Calculated properties

Formula  Space group  Method  Result
orthorhombic NiO2Sb  C222_1  DFT-HSE06  largest absolute integrated magnetization in any Ni atomic sphere 1.04 μB
triclinic AsCu2MnO6  P1  DFT-HSE06  largest absolute integrated magnetization in any Mn atomic sphere 4.01 μB; largest absolute integrated magnetization in any Cu atomic sphere 1.02 μB; largest absolute integrated magnetization in any O atomic sphere 0.13 μB